Simulation summary

With r2SCAN+rVV10, we obtain for the band of the rock of CH3 bonded to N (mixed with the antisymmetric deformation of CH3 bonded to N; Si-N stretch of N bonded to two C and Si; the highest in wavenumber of 4 such; one mode per cell) at the reacting site after the step O-H* + SiMe2(NMe2)2 → O-SiMe(NMe2)2* + CH4 on α-cristobalite SiO2(101) with 4.9 single silanols per nm² (1.6 nm² cell) (remark: such values missed their lab check in r2SCAN+rVV10; the product may have lower forms) a harmonic frequency of 1326 cm⁻¹ and a harmonic wavenumber with deuterium substituted for hydrogen of 1256 cm⁻¹.